formula & space group & system & theory & relative change in the (110) interplanar spacing [%] \\
\hline
ScPt2Ga7 & I4/mmm & -2.4% biaxial strain in the (110) plane & r2SCAN & 3.248 \\
titanium tritelluride & P4/mmm & (110) plane strained biaxially by +2% & PBEsol & -0.469 \\